According to r²SCAN+rVV10, an inhibitor layer of aniline (bound by aniline → C6H6N* + ½ H2) on W(110) surface covered by half a monolayer of oxygen on triply coordinated sites in a (2×1) pattern (inhibitor coverage 0.6 nm⁻² (molecules), 1.70 nm² cell) has a work function (WF) of 4.49 eV.